Calculated properties

Si substituting for Al paired with C substituting for N at the 180° domain wall on (21$\bar{3}$0) in wurtzite AlN, IDB* model, kink interval 2½ cells, step mechanism: kink motion, charge: 0, sites: (0.333, 0.667, 0) and (-0.333, 0.333, 0) in nonpolar parent cell coordinates, wall area per defect: 82 Å² by r2SCAN on r2SCAN+rVV10 geometries (remark: not checked against measurements) -> overall energy barrier for the domain wall to pass the defect, easier direction 1.447 eV, maximum cumulative energy rise as the domain wall passes the defect, harder direction 1.516 eV, clean-wall barrier for an equal wall area 1.027 eV
Al in place of Hf paired with a vacancy of O at the 180° domain wall on (010) in polar orthorhombic (Pca21) Hf0.5Zr0.5O2, with the tetragonal pattern kept and the polar layers in register, cations ordered in planes that alternate along c, charge +1, defect at (0, 0, 0) and (0.25, -0.25, 0.25) of the non-polar parent's cell, 3-fold O site, one defect per 53 Å² of wall, wall moving with oxygen staying in its cation tetrahedron by r2SCAN on r2SCAN+rVV10 geometries (remark: not checked against measurements; the defect partly reverses its neighbours; the wall slides freely from some places; only estimated from the clean wall's barrier; uncorrected for its images' field, which can attract the wall) -> overall energy barrier for the domain wall to pass the defect, easier direction 0.440 eV, maximum cumulative energy rise as the domain wall passes the defect, harder direction 1.050 eV
O vacancy at the 180° domain boundary on the (010) plane in polar Pca2₁ Hf$_{0.5}$Zr$_{0.5}$O$_{2}$, tetragonal distortion in phase across the boundary, polar layers not offset, cation planes alternating along the c axis, net charge +2, defect at nonpolar parent coordinates (0.25, 0.25, 0.25), O site of coordination number 4, 53 Å² of boundary per defect, boundary motion with O confined to its cation tetrahedron by r2SCAN on r2SCAN+rVV10 geometries (remark: not checked against measurements; the wall slides freely from some places; uncorrected for its images' field, which can attract the wall) -> overall energy barrier for the domain wall to pass the defect, easier direction 0.851 eV, maximum cumulative energy rise as the domain wall passes the defect, harder direction 0.925 eV
Y in place of Hf paired with a vacancy of O at the 180° domain wall on (100) in polar orthorhombic (Pca21) HfO2, with the tetragonal pattern reversed and the polar layers in register, charge +1, defect at (0, 0, 0) and (-0.25, -0.25, 0.25) of the non-polar parent's cell, 3-fold O site, one defect per 51 Å² of wall, wall moving with oxygen crossing the cation plane by PBEsol on r2SCAN+rVV10 geometries (remark: not checked against measurements; the wall slides freely from some places; uncorrected for its images' field, which can attract the wall) -> overall energy barrier for the domain wall to pass the defect, easier direction 1.210 eV, maximum cumulative energy rise as the domain wall passes the defect, harder direction 1.255 eV
Y on the Hf sublattice paired with a missing O atom at the 180° ferroelectric domain wall on (110) in polar orthorhombic (Pca2₁) Hf$_{0.5}$Zr$_{0.5}$O$_{2}$, with the tetragonal pattern reversed and the polar layers in register, cations ordered in planes that alternate along c, charge +1, defect at (0, 0, 0) and (0.25, -0.25, -0.25) of the non-polar parent's cell, 3-fold O site, one defect per 74 Å² of wall, wall moving with oxygen crossing the cation plane by r2SCAN on r2SCAN+rVV10 geometries (remark: not checked against measurements; the defect changes its form as the wall passes; a layer can be half reversed, so the wall's places are only nominal; the wall slides freely from some places; depends on the cell's width; uncorrected for its images' field, which can attract the wall) -> overall energy barrier for the domain wall to pass the defect, easier direction 1.082 eV, maximum cumulative energy rise as the domain wall passes the defect, harder direction 1.341 eV
Sc substituting for Ti at the head-to-tail 90° (101) domain wall in tetragonal PbTiO$_{3}$, one defect per 89 Å² of domain wall, in charge state -1, at reduced coordinates (0.5, 0.5, 0.5) of the nonpolar parent cell by r2SCAN+rVV10 (remark: not checked against measurements; the periodic cell distorts the wall's potential step; uncorrected for its images' field, which can attract the wall; a lower bound) -> overall energy barrier for the domain wall to pass the defect, easier direction 0.178 eV, maximum cumulative energy rise as the domain wall passes the defect, harder direction 0.178 eV
an interstitial O at the 180° domain wall on (010) in polar orthorhombic (Pca21) HfO2, with the tetragonal pattern kept and the polar layers in register, charge -2, defect at (0, 0, 0.5) of the non-polar parent's cell, one defect per 53 Å² of wall, wall moving with oxygen staying in its cation tetrahedron by r2SCAN+rVV10 (remark: not checked against measurements; the defect partly reverses its neighbours; the defect changes its form as the wall passes; a layer can be half reversed, so the wall's places are only nominal; the extra O can hold its layer partly reversed; the wall slides freely from some places; uncorrected for its images' field, which can attract the wall) -> overall energy barrier for the domain wall to pass the defect, easier direction 0.590 eV, maximum cumulative energy rise as the domain wall passes the defect, harder direction 0.591 eV
Al on the Hf sublattice paired with a missing O atom at the 180° ferroelectric domain wall on (100) in polar orthorhombic (Pca2₁) HfO$_{2}$, tetragonal mode preserved across the wall, polar layers in registry, charge state +1, defect pair at (0, 0, 0) and (0.25, -0.25, -0.25) in the nonpolar parent cell, 3-fold coordinated O site, one pair per 51 Å² of wall, wall motion with O remaining inside its cation tetrahedron by HSE06 on r2SCAN+rVV10 geometries (remark: not checked against measurements; the wall slides freely from some places; the fixed cell favours places midway through a step; depends on the cell's width; uncorrected for its images' field, which can attract the wall) -> overall energy barrier for the domain wall to pass the defect, easier direction 0.556 eV, maximum cumulative energy rise as the domain wall passes the defect, harder direction 1.124 eV
substitutional strontium at the Hf site in the 180° polarization domain wall lying on (010) in Pca2_1 Hf$_{0.5}$Zr$_{0.5}$O$_{2}$, same tetragonal pattern in both domains, no polar-layer offset, cation species alternating by plane along [001], defect charge -2, site (0, 0, 0) of the nonpolar parent cell, wall area per defect 53 Å², wall moving by the shift-inside path (O stays within its cation tetrahedron) by r2SCAN+rVV10 (remark: not checked against measurements; the wall slides freely from some places; uncorrected for its images' field, which can attract the wall) -> overall energy barrier for the domain wall to pass the defect, easier direction 0.349 eV, maximum cumulative energy rise as the domain wall passes the defect, harder direction 0.399 eV
substitutional silicon at the Zr site in the 180° polarization domain wall lying on (010) in Pca2_1 ZrO$_{2}$, tetragonal order retained and polar layers in registry across the DW, defect charge 0, site (0, 0, 0) of the nonpolar reference cell, 1 defect/54 Å² of DW, DW propagation by intra-tetrahedral O displacement by r2SCAN on r2SCAN+rVV10 geometries (remark: not checked against measurements; the defect partly reverses its neighbours; the wall slides freely from some places) -> overall energy barrier for the domain wall to pass the defect, easier direction 0.876 eV, maximum cumulative energy rise as the domain wall passes the defect, harder direction 0.876 eV
Mg substituting for Ga paired with O substituting for N at the 180° domain wall on (10$\bar{1}$0) in wurtzite GaN, IDB* zigzag wall, q = 0, defect sites (0.333, 0.667, 0) and (-0.333, 0.333, 0) in the paraelectric reference cell, 99 Å² of wall per defect, wall kept planar as it moves by PBEsol on r2SCAN+rVV10 geometries (remark: not checked against measurements) -> overall energy barrier for the domain wall to pass the defect, easier direction 3.590 eV, maximum cumulative energy rise as the domain wall passes the defect, harder direction 3.603 eV, clean-wall barrier for an equal wall area 3.305 eV
substitutional lanthanum at the Hf site in the 180° polarization domain wall lying on (010) in Pca2_1 HfO$_{2}$, with the tetragonal pattern kept and the polar layers in register, at -1% biaxial strain across the polar axis, charge -1, defect at (0, 0, 0) of the non-polar parent's cell, one defect per 53 Å² of wall, wall moving with oxygen staying in its cation tetrahedron by LDA on r2SCAN+rVV10 geometries (remark: not checked against measurements; the wall slides freely from some places; uncorrected for its images' field, which can attract the wall) -> overall energy barrier for the domain wall to pass the defect, easier direction 0.464 eV, maximum cumulative energy rise as the domain wall passes the defect, harder direction 0.766 eV
Mg in place of Ti paired with a vacancy of O at the head-to-tail 90° domain wall on (101) in tetragonal PbTiO3, charge 0, defect at (0.5, 0.5, 0.5) and (0.5, 0.5, 0) of the non-polar parent's cell, one defect per 89 Å² of wall by PBEsol on r2SCAN+rVV10 geometries (remark: not checked against measurements; a lower bound) -> overall energy barrier for the domain wall to pass the defect, easier direction 0.349 eV, maximum cumulative energy rise as the domain wall passes the defect, harder direction 0.462 eV, clean-wall barrier for an equal wall area 0.047 eV
O vacancy at the 180° domain boundary on the (100) plane in polar Pca2₁ ZrO$_{2}$, with the tetragonal pattern reversed and the polar layers in register, charge +2, defect at (0.25, 0.25, 0.25) of the non-polar parent's cell, 4-fold O site, one defect per 51 Å² of wall, wall moving with oxygen crossing the cation plane by HSE06 on r2SCAN+rVV10 geometries (remark: not checked against measurements; the wall slides freely from some places; uncorrected for its images' field, which can attract the wall) -> overall energy barrier for the domain wall to pass the defect, easier direction 0.476 eV, maximum cumulative energy rise as the domain wall passes the defect, harder direction 0.478 eV
Ta in place of Hf paired with N in place of O at the 180° domain wall on (010) in polar orthorhombic (Pca21) Hf0.5Zr0.5O2, unchanged tetragonal pattern, no offset of the polar layers, alternating (001) cation layers, defect complex of charge 0 at (0, 0, 0) and (0.25, -0.25, 0.25) in the nonpolar parent's unit cell, 3-coordinated O site, one complex per 53 Å² of domain wall, wall propagating by O shifts within the same cation tetrahedron by HSE06 on r2SCAN+rVV10 geometries (remark: not checked against measurements; the wall slides freely from some places) -> overall energy barrier for the domain wall to pass the defect, easier direction 0.278 eV, maximum cumulative energy rise as the domain wall passes the defect, harder direction 0.689 eV
Y on the Zr sublattice paired with a missing O atom at the 180° ferroelectric domain wall on (010) in polar orthorhombic (Pca2₁) ZrO$_{2}$, tetragonal mode preserved across the wall, polar layers in registry, charge state +1, defect pair at (0, 0, 0) and (0.25, -0.25, 0.25) in the nonpolar parent cell, 3-fold coordinated O site, one pair per 54 Å² of wall, wall motion with O remaining inside its cation tetrahedron by LDA on r2SCAN+rVV10 geometries (remark: not checked against measurements; the defect's form is only metastable; the wall slides freely from some places; uncorrected for its images' field, which can attract the wall) -> overall energy barrier for the domain wall to pass the defect, easier direction 0.632 eV, maximum cumulative energy rise as the domain wall passes the defect, harder direction 0.723 eV